Computed values

| formula | case | method | remark | adsorbate-induced vacuum level shift relative to the adsorbate-free surface [eV] |
|---|---|---|---|---|
| amorphous HfO2 bearing 6.7 OH groups per square nanometer | intact adsorbed Mo(CO)6, coverage 0.84 per nm² | r2SCAN on r2SCAN+rVV10 geometries | one small patch, and a learned potential made the glass | -0.02 |